Nb2W in P-3m1, biaxially strained by +1% in the (0001) plane, cell otherwise fixed
functional: DFT (LDA)
near-Fermi-level density of states (DOS, window half-width ≈ 0.2 eV): 0.970 states/eV per atom

SnSiGe2 in R-3m
functional: DFT-PBE
lattice parameter a: 4.148 Å
length of lattice vector c: 41.65 Å
mass per unit volume: 4.688 g cm⁻³
average nearest-neighbor distance: 2.522 Å
shortest bond length from Ge to its first coordination sphere: 2.444 Å
maximum first-shell Ge–neighbour separation r_max: 2.675 Å